Simulation summary

[r2SCAN ΔSCF] amorphous In-Ga-Zn oxide (In:Ga:Zn = 2:3:1), nearest metal to an H on metal at an O vacancy holding one H (charge +1) (remark: not checked against measurements; a learned potential made the glass; some sites include a lasting rearrangement of the glass): scatter (1σ) of the core-level Ga 2p binding-energy shift (over 20 sites where that is Ga) = 0.28 eV
[r2SCAN ΔSCF] amorphous Ga₂O₃, nearest metal to an H on metal at an O vacancy holding two H (charge +2) (remark: not checked against measurements; a learned potential made the glass): scatter (1σ) of the core-level Ga 2p binding-energy shift (over 8 sites where that is Ga) = 0.34 eV
[r2SCAN ΔSCF] amorphous In-Ga-Zn oxide (In:Ga:Zn = 5:1:6), nearest metal to an H on metal at an O vacancy holding one H (charge +1) (remark: not checked against measurements; a learned potential made the glass): scatter (1σ) of the core-level Ga 2p binding-energy shift (over 6 sites where that is Ga) = 0.22 eV
[HSE06 ΔSCF on r2SCAN geometries] amorphous In-Ga-Zn oxide (In:Ga:Zn = 1:3:2), nearest metal to an H on metal at an O vacancy holding one H (charge +1) (remark: not checked against measurements; a learned potential made the glass; some sites include a lasting rearrangement of the glass): scatter (1σ) of the core-level Ga 2p binding-energy shift (over 18 sites where that is Ga) = 0.28 eV
[r2SCAN ΔSCF] amorphous InGaZnO_x (In/Ga/Zn molar ratio 4/1/1), nearest metal to an H on metal at an O vacancy holding one H (charge +1) (remark: not checked against measurements; a learned potential made the glass): scatter (1σ) of the core-level Ga 2p binding-energy shift (over 6 sites where that is Ga) = 0.21 eV